Computed values

crystal & space group & system & functional & remark & result \\
\hline
nitrided SiO2 on the (0001) and (000-1) faces of 4H-SiC & - & Si atom (bonded to 5 O at 1.65 to 1.74 Å; bonded to the added O; 1.9 Å into the amorphous SiO2 from the interface at the C face (000-1) of 4H-SiC) at interstitial O (charge -2; 0.6 Å into the amorphous SiO2 from the interface at the C face (000-1) of 4H-SiC) in a stack & r2SCAN ΔSCF on HSE06 geometries & atoms' shifts narrowly missed their lab check; one small model of the interface; a lower structure may be missing; the frozen core made Si's shifts 12% too large in test molecules; includes this model's interface dipole & Si 2p XPS peak shift toward higher binding energy relative to the mean line inside defect-free 4H-SiC 0.48 eV \\
a-InGaZnO4 cooled at a rate of 270 × 10¹² K/s & - & O atom (bonded to 1 In and 3 Zn; 3.99 Å from the defect) at interstitial H (charge -1; as a hydroxyl; nearest metals Zn at 2.4 Å, Ga at 2.4 Å, Ga at 2.8 Å, Ga at 3.4 Å and Ga at 3.6 Å) & r2SCAN & not checked against measurements; a learned potential made the glass; metals trap two of the electrons, and in HSE06 such forms are almost never as stable as charge +1; includes a lasting rearrangement of the glass; without the cell's charged background, about 0.2 eV higher per unit of positive charge; with the core hole its sign may differ & initial-state contribution to the O 1s binding energy shift from the average over O atoms in the defect-free film 0.05 eV; initial-state O 1s core-level shift (CLS) from the same atom's binding energy in the pristine structure 0.09 eV \\
In-Zn-O in the amorphous phase (In:Zn at. ratio 1:1) & - & O atom (bonded to 2 In and 2 Zn at 1.95 to 2.48 Å), quenched, defect-free, sample ID 3 & LAK on r2SCAN geometries & such values missed their lab check; a learned potential made the glass & C_Q (e²qQ/h) of ¹⁷O 5.23 MHz \\
pristine TiN(100) & - & reaction [C4H9S]* + MoCl5 → Cl* + [C4H9S]MoCl4* at a full inhibitor layer of butanethiol (bound by BuSH → C4H9S* + ½ H2; 5.6 per nm²), lateral cell area 1.78 nm², under 10 Pa of gas & transition-state theory on r2SCAN+rVV10 & not checked against measurements; from a constrained structure, not a true saddle; the adsorbed precursor is ionized, so this holds only at about one per cell; the reference layer relaxed to a lower form; the top may be a constrained point on the way into the layer; with estimated vibrations & Ea(from adsorbed state, 400 °C) in the Arrhenius rate law 1.97 eV; log10 of the forward prefactor in s⁻¹ at 400 °C, with the adsorbed state as the initial state 11.3; log10 of the rate constant from the adsorbed state in s⁻¹ at 400 °C -3.5; log10 of the one-way (forward) rate per site in s⁻¹ at 400 °C, with no reverse reaction -9.7 \\
gas-phase ion-pair formation e⁻ + SiCl2(py) → SiCl(py)⁺ + Cl⁻ + e⁻ & - & py: pyridine & PBE0-D3(BJ)//ωB97X-D3(BJ) & not checked against measurements & thermochemical reaction threshold ΔE(0 K) 6.50 eV \\
wurtzite GaN & P63mc & Pb on Ga's site, net spin 0 μB at charge +1 and 1 μB at charge 0 & HISS & such values missed their lab check & luminescence band width at 0 K for capture of a hole by the defect with charge 0 0.56 eV \\
gas-phase EI fragmentation pathway AlCl2(NH2) + e⁻ → AlCl(NH2) + Cl⁺ + 2e⁻ & - & - & CCSD(T)//ωB97X-D3(BJ) & not checked against measurements & thermochemical reaction threshold ΔE(0 K) 18.00 eV \\
wurtzite zinc(II) oxide & P63mc & Na replacing Zn, defect charge -1, conc. 1E20 cm-3, w/o free-carrier scattering, directional avg. & HSE06 (partly with r2SCAN force constants) + T-matrix and Boltzmann transport & the same calculation in r2SCAN missed its lab check on dopants that give free carriers; the defect's scattering is probably a little low & lattice thermal conductivity (LTC) at T = 200 K 71.0 W/mK; lattice thermal conductivity (LTC) at T = 400 K 32.4 W/mK; lattice thermal conductivity (LTC) at T = 600 K 20.2 W/mK \\
Pt(111) with 5.6 Cl per nm² on its terrace & - & etch step *PtCl2 + *Cl → PtCl3(g) (the Pt is an adatom, and takes Cl from the terrace), 1.07 nm² cell & rev-vdW-DF2//r2SCAN+rVV10 & not checked against measurements; its electronic state is in doubt; the open-shell product is less sure & net reaction energy after product desorption 3.48 eV; reaction energy of the product desorption step 3.57 eV; desorption energy of the gaseous product relative to its most stable adsorbed state found 3.74 eV \\
Ni vacancy on Ni/Si-terminated fluorite NiSi2(110) & - & unreconstructed & PBEsol & the same calculation in r2SCAN missed its lab check on pure metals' adatoms; its lowest form is Si vacancy plus Si on Ni's site; a lower path may exist; this ideal face wouldn't be stable in equilibrium & migration energy along [-110] 1.31 eV; relative saddle energy (path ∥ [-110], unreconstructed defect taken as zero) 1.19 eV \\
vertical stack of 4 MoSe2 monolayers arranged as AbA CaC AbA BaB & - & stacking sequence read from the bottom up, capital letters denote anions & r2SCAN+rVV10 & not checked against measurements & interlayer binding energy per unit area per interface 21.84 meV/Å²; potential step ΔV (upper minus lower vacuum) -0.8 mV; 2D electric polarization along the upward surface normal -0.007 pC/m \\
clean Si(001)-(2×1) surface with a nearby Sb atom in the nearest equivalent top site without a bond to the reaction site & - & reaction Si2H6(g) → Si2H5* + H* (dissociative adsorption) at the two atoms of one dimer (bare Si and bare Si), 2.36 nm² surface cell & transition-state theory on rev-vdW-DF2//r2SCAN+rVV10 & r2SCAN+rVV10 missed its lab check on barriers & log10 of the gas-surface reaction rate in s⁻¹ per free site at a reactant gas pressure of 1 Torr and 400 °C 3.1; log10 of the gas-surface reaction rate in s⁻¹ per free site at a reactant gas pressure of 1 Torr and 600 °C 2.7; log10 of the gas-surface reaction rate in s⁻¹ per free site at a reactant gas pressure of 1 Torr and 800 °C 2.5; log10 of the gas-surface reaction rate in s⁻¹ per free site at a reactant gas pressure of 1 Torr and 1000 °C 2.3; log10 k_ads→TS (k in s⁻¹) at 400 °C 9.9; log10 k_ads→TS (k in s⁻¹) at 600 °C 10.2 \\